Formula	System	Method	Remark	Median relative energy of the remaining sites above the ground-state site [eV]
one oxygen atom introduced into the amorphous Ti42Si8N50 structure	mean over cells	r2SCAN on a learned potential's geometries	a learned potential made the glass; too high, as those sites weren't relaxed in DFT	4.07